DFT results

DD-RSH-CAM gives indium-site germanium in ordered In0.5Al0.5P in P-4m2 (remark: a lower state may be missing; this method missed its lab check) a (0/+) donor level above the valence band of 1.96 eV and a (0/+) donor level below the conduction band of 0.41 eV.
RPBE//rev-vdW-DF2 gives H2O2 adsorbed on the Rh(111) surface precovered with 3.0 × 10^14 CH2CHCH2/cm² (1.01 nm² cell) (remark: the same calculation in rev-vdW-DF2 missed its lab check on clean surfaces; an adsorbed state may be short-lived) a coverage-induced change in adsorption energy from the clean surface (positive if weaker) of 0.29 eV.
r²SCAN+rVV10 predicts that the reaction Cu(PMe3)* + PMe3(g) → Cu(PMe3)2* at a top Cu atom (originally bonded to 3 I) on CuI(110) (1.52 nm² cell) (remark: not checked against measurements; includes a rearrangement of the surface) has a reaction energy for uptake of the ligand of -1.14 eV.
GGA-PBEsol gives a 6-atom tin nucleus on the surface of monolayer WS2 (unreacted with the surface) (remark: the same calculation in r2SCAN+rVV10 missed its lab check; the flat form isn't level) a flat-lying to heaped or upright conversion energy of -1.14 eV.
ωB97M-V/SMD//B3LYP-D4 gives the first transition state in the aqueous oxidation of the Si-H bond of Si(OSiH3)(SiH3)2-H (a cluster model of silicon's native oxide) by H2O2 with NH3 (3 further explicit waters, etchant at 1 mol/L, its parts already together, multistep oxidation; at this point: Si-O forms and H transfer) a Si-H WBO (bond to leaving group) of 0.92, an IAO charge on the central Si atom of 0.67 e, an IAO atomic charge on the departing H atom of -0.14 e and a Si-O Wiberg bond order (forming bond) of 0.11.
transition-state theory on r²SCAN+rVV10 predicts that the ligand transfer O* + Hacac → O-H* + acac*, which hands acac to a top Sc atom (originally bonded to 5 O) on adsorbate-free Sc2O3(111) (bixbyite) (1.67 nm² cell) (remark: not checked against measurements; a lower path may exist) has a log10 k (k in s⁻¹) at 150 °C, starting from the adsorbed state of 11.8, a log10 k (k in s⁻¹) at 250 °C, starting from the adsorbed state of 12.0 and a log10 k (k in s⁻¹) at 350 °C, starting from the adsorbed state of 12.2.
HSE06-D3//r²SCAN+rVV10 predicts that MoCl5 adsorbed on hydroxylated β-Ga2O3(010), with 5.8 terminal OH and 5.8 bridging OH per nm² (coverage 0.73 per nm², reacted: MoOCl5 (with O from the surface, on Ga)) (remark: not checked against measurements; other products may be lower) has a reactive adsorption energy from the gas (negative if exothermic) of -2.86 eV.
GGA-PBEsol gives silica in P4_12_12 (α-cristobalite structure, in shear on (011) along [100], other stresses relaxed) a true stress in shear at 21% strain of 6.52 GPa, a true stress in shear at 24.5% strain of 7.56 GPa, a true stress in shear at 28% strain of 8.61 GPa, a true stress in shear at 31.5% strain of 9.71 GPa, a true stress in shear at 35% strain of 10.9 GPa and a true stress in shear at 38.5% strain of 12.2 GPa.
ωB97X-D3(BJ) gives an intermediate of the gas-phase ligand exchange Mo((CH3)3CN)2(N(CH3)2)2 + BH3 → MoH((CH3)3CN)2(N(CH3)2) + BH2N(CH3)2 (singlet, with both the old and the new bonds) a r(B–N) for the bond made in the reaction of 1.56 Å and a Mayer bond index of the B-N bond that the reaction creates of 0.74.
r²SCAN+rVV10 gives a wurtzite-phase Ga0.67Sc0.33N (0001) layer between two grounded Zr (0001) contacts (8 cation planes thick, ordered alloy with zigzag chains of the rarer cation, hcp Zr strained to fit the film, single domain) (remark: not checked against measurements; an interface reacted; rough, as the potential in the film isn't linear) an electric flux density D at mid-thickness of the film of 118.9 μC/cm².
HSE gives the silicon–carbon complex (Si_Al–C_O) in α-alumina (charge +1, spin 1, about C1 symmetry, nucleus: O with 4 Al at 1.85 to 1.99 Å, 2.66 Å from the atom with the most spin) a principal component of A(¹⁷O) with the smallest absolute value of -4.64 MHz, a ¹⁷O HFC principal value Aii (second largest in magnitude) of -4.82 MHz, a ¹⁷O principal hyperfine coupling constant (largest in magnitude) of -17.2 MHz and a core-polarization contribution to the ¹⁷O isotropic hyperfine coupling constant of 3.15 MHz.
PBEsol on rescaled r²SCAN geometries gives the V_C–He complex in Ti2AlC in P6_3/mmc (remark: not checked against measurements) a log10 of the vacancy concentration per host atom required to trap 50% of the He at 100 °C of -4.7, a log10 of the vacancy concentration per host atom required to trap 50% of the He at 400 °C of -2.7 and a log10 of the vacancy concentration per host atom required to trap 50% of the He at 800 °C of -1.8.
r²SCAN gives an O atom (bonded to 3 In and 1 Zn; 3.38 Å from the defect) at an O vacancy holding one H (charge +1; as H on metal; the missing O was bonded to 4 In; nearest metals In at 2.1 Å, In at 2.1 Å, In at 2.5 Å, In at 2.9 Å and Zn at 3.7 Å) in amorphous InGaZnO_x (In/Ga/Zn molar ratio 10/1/1) (remark: not checked against measurements; a learned potential made the glass; without the cell's charged background, about 0.2 eV higher per unit of positive charge; with the core hole its sign may differ) an O 1s BE shift (initial state only) vs. mean O BE of the defect-free film of 0.44 eV and a ΔEB(O 1s, initial state) with respect to the same site in the defect-free cell of 0.15 eV.
PBEsol on HSE06 geometries predicts that the nitrogen–iron complex (N_i–Fe_Ga) in gallium nitride (charge 0, spin 2, about Cs symmetry, nucleus: Ga with 4 N at 1.94 to 1.96 Å, 3.18 Å from the atom with the most spin) has a ⁶⁹Ga quadrupole coupling constant of -6.26 MHz and a spin density integrated over the atom's Voronoi cell of 0.002 electrons.
RPBE gives a lithium interstitial defect in germanium (at the measured lattice, charge +1, Td symmetry, local vibrational mode: the only one, 3-fold degenerate) a harmonic mode frequency ω (64-site supercell, Brillouin zone sampled at one point) of 368 cm-1.
r²SCAN gives an O atom (bonded to 1 In and 3 Zn; 3.76 Å from the defect) at an O vacancy (charge +2; the missing O was bonded to 1 In and 3 Zn; nearest metals Zn at 1.8 Å, Zn at 2.0 Å, In at 2.7 Å, Zn at 2.7 Å and In at 3.3 Å) in amorphous In-Zn oxide (In:Zn = 2:1) (remark: not checked against measurements; a learned potential made the glass; without the cell's charged background, about 0.2 eV higher per unit of positive charge; with the core hole its sign may differ) an O 1s BE shift (initial state only) vs. mean O BE of the defect-free film of -0.19 eV and a ΔEB(O 1s, initial state) with respect to the same site in the defect-free cell of 0.24 eV.
HSE06 on r²SCAN geometries gives an O atom (bonded to 3 In and 1 Zn; 2.91 Å from the defect) at an O vacancy holding two H (charge +2; as one H on metal and a hydroxyl; the missing O was bonded to 1 In and 2 Ga; nearest metals Ga at 1.9 Å, In at 2.1 Å, Ga at 2.5 Å, In at 3.1 Å and Ga at 3.5 Å) in amorphous InGaZnO_x (In/Ga/Zn molar ratio 2/3/1) (remark: such values missed their lab check; a learned potential made the glass) an oxygen-17 quadrupolar coupling C_Q of -2.35 MHz.
r²SCAN predicts that an O atom (bonded to 3 In and 1 Ga; 3.75 Å from the defect) at interstitial H (charge -1; as a hydroxyl; nearest metals In at 2.3 Å, In at 2.4 Å, In at 2.7 Å, In at 2.9 Å and In at 2.9 Å) in amorphous indium gallium oxide with an atomic In:Ga ratio of 3:1 (remark: such values missed their lab check; a learned potential made the glass; metals trap two of the electrons, and in HSE06 such forms are almost never as stable as charge +1) has an oxygen-17 quadrupolar coupling C_Q of 2.81 MHz and a η (EFG) of 0.67.
r²SCAN with HSE06 band edges gives a palladium interstitial defect in ordered Sc0.125Al0.875N in Cm (an ordered alloy, in the growth that favours it most, with chemical potentials relative to the elements of -0.13 eV for Pd) (remark: a lower state may be missing; the host itself is unstable; the chemical potentials are unsure; an unsure finite-size correction; not checked against measurements) a formation energy at the VBM for charge state +4 of 0.94 eV, a formation energy at the VBM for charge state +3 of 1.48 eV, a formation energy at the VBM for charge state +2 of 2.06 eV and a formation energy at the VBM for charge state -4 of 27.39 eV.
r²SCAN+rVV10 predicts that monoclinic (P21/c) ZrO2 with Tb on 18.8% of the cation sites and compensating vacancies on 4.69% of the O sites (stress-free, one quasi-random Zr26Tb6O61 cell) (remark: not checked against measurements; the polar phase is strongly distorted; a more distorted form of the stress-free polar phase is lower) has an energy referenced to the polar Pca21 structure of -6.0 meV per formula unit.
ωB97M-V/SMD//B3LYP-D4 gives the second transition state of Si-O bond breaking during aqueous etching of SiO2 with HF (modeled by the Si(OH)2F-OSiH3 cluster) (1 further explicit water, etchant at 1 mol/L, associative path; at this point: 2 H transfers) a Si-O WBO (bond to leaving group) of 0.55, an IAO charge on the central Si atom of 1.97 e and an IAO atomic charge on the departing O atom of -1.03 e.
HSE predicts that the silicon–copper complex (Si_Zn–Cu_Zn) in zinc oxide (charge +2, spin 1/2, about C1 symmetry, nucleus: Cu with 3 O at 1.88 to 1.89 Å, part of the defect and with the most spin) (remark: not checked against measurements) has a nuclear quadrupole coupling constant e²qQ/h of ⁶³Cu of 81.2 MHz and a quadrupole asymmetry parameter of 0.46.
PBE0-D3(BJ)/SMD//B3LYP-D4 with no outer waters predicts that the aqueous complexation reaction [Cu(H2O)6]2+ + C7H6N2 = [Cu(C7H6N2)(H2O)5]2+ + H2O (ligand, in any protonation state: benzimidazole) (remark: the same calculation in ωB97M-V/SMD missed its lab check; the method's mean absolute error on like measurements is 10.0 log units) has a log₁₀ K_bind (25 °C) of 5.5.
GGA-PBEsol predicts that grain boundary diffusion of N in bcc Ta along the Σ3(112)[1-10] symmetric tilt boundary (remark: the same calculation in r2SCAN missed its lab check) has an activation energy for diffusion along [1-10] (including any defect formation energy) of 2.06 eV, an activation energy for diffusion along [11-1] (including any defect formation energy) of 2.04 eV, an activation energy difference relative to bulk diffusion, along the easiest direction of 0.49 eV and a Qgb,min − Q_bulk + E_seg of 0.07 eV.
HISS gives a C dangling bond (backed by three C, a C on a Si site of the top layer) with added S near the interface of SiO2 on the polar faces of 4H-SiC (model 4) (1.1 Å into the 4H-SiC from interface 1, the Si face, (0001), of 4H-SiC against SiO2) (remark: one site in one model; a lower structure may be missing; its depth differs with its charge; the same calculation in HSE06 missed its lab check) a trap energy ET − EV for the 0/-1 transition, with EV of 4H-SiC of 2.62 eV.
RPBE on rescaled r²SCAN geometries predicts that a free-standing 0.59 nm diameter [2-1-10] nanowire of NbSi2 in P6222 (9 atoms per repeat, as Nb3Si6) (remark: this method missed its lab check on elements' work functions; partly reconstructed from the ideal cut) has a WF of 4.03 eV.
PBEsol on HSE06 geometries predicts that an O vacancy (charge 0; 3.5 Å into the amorphous Al2O3 from the interface; nearest its centre are Al at 1.5 Å, Al at 1.7 Å and Al at 2.3 Å) in a stack of Al2O3 layer on the (001) surface of germanium (remark: atoms' shifts narrowly missed their lab check; one small model of the interface) has a change in initial-state O 1s binding energy caused by the defect at one atom 3.4 Å from its centre of -0.02 eV, a change in initial-state Al 2p binding energy caused by the defect at one atom 3.5 Å from its centre of 0.16 eV, a change in initial-state Al 2p binding energy caused by the defect at one atom 3.6 Å from its centre of 0.17 eV and a change in initial-state Al 2p binding energy caused by the defect at one atom 3.7 Å from its centre of -0.04 eV.
HSE06 on r²SCAN geometries gives an W atom inserted into amorphous HfAl2O5 (charge 0, mean over cells' lowest sites) (remark: not checked against measurements; a learned potential made the glass; the glass settled further in some cells) a solution energy relative to an isolated W atom of -2.54 eV.
HSE06 on r²SCAN geometries predicts that an In atom (with a share of the trapped electrons; neighbours O at 2.06, 2.21, 2.41 and 2.42 Å; nearest metal In at 2.85 Å; 2.13 Å from the defect) at an O vacancy with one H 2.1 Å away (charge -1; as H on metal; the missing O was bonded to 2 In, 1 Ga and 1 Zn; the metals nearest to the vacant site are In at 1.3 Å, In at 2.1 Å, Ga at 2.3 Å, Zn at 2.7 Å and Ga at 3.4 Å) in a-InGaZnO4 obtained at a quenching rate of 3 K ps⁻¹ (remark: such values missed their lab check, which had only other elements; a learned potential made the glass; metals trap two of the electrons, and in HSE06 such forms are almost never as stable as charge +1; the sign means little, as η is near 1) has an indium-115 quadrupolar coupling C_Q of -368 MHz and a η (EFG) of 0.99.
HSE predicts that interstitial H near the interface of orthorhombic Hf0.5Zr0.5O2(100) on amorphous SiO2 (1.8 Å into the amorphous SiO2 from interface 1, bonded to 1 O at charge +1, bonded to 1 Si at charge -1) (remark: one site in one model; this method missed its lab check) has an ε(+1/-1) − E_VBM (orthorhombic Hf0.5Zr0.5O2) of 3.70 eV, an E_CBM(orthorhombic Hf0.5Zr0.5O2) − ε(+1/-1) of 1.87 eV, a +1/-1 trap level above the valence band edge of amorphous SiO2 of 4.22 eV and a trap level (+1/-1) below EC of a-SiO2 of 3.25 eV.
LAK on r²SCAN geometries predicts that an O atom (bonded to 3 Ga at 1.84 to 1.95 Å) (the higher in coupling of 2 such) in amorphous indium gallium oxide with an atomic In:Ga ratio of 1:5 (defect-free, quenched sample 7) (remark: such values missed their lab check; a learned potential made the glass) has an oxygen-17 quadrupolar coupling C_Q of 5.04 MHz.
PBEsol + Landauer transport gives interstitial O at the asymmetric 35.4° grain boundary (1 -4 1)/(-11 -4 5) (Σ27) in fcc Ir (site ranked 40 of 123 from the most stable by a learned potential, 1.06 solute atoms per nm²) (remark: the same calculation in r2SCAN missed its lab check on pure metals' clean boundaries; the solute changed the boundary's structure) an excess specific resistance relative to the clean boundary of 0.029 fΩ m², a specific resistance of 0.640 fΩ m², a 1 − T̄ for electrons incident from the (1 -4 1) grain (T̄ = mean transmission probability) of 57.1 %, a 1 − T̄ for electrons incident from the (-11 -4 5) grain (T̄ = mean transmission probability) of 56.4 % and a Landauer G/A of 0.8872 ×10¹⁵ S/m².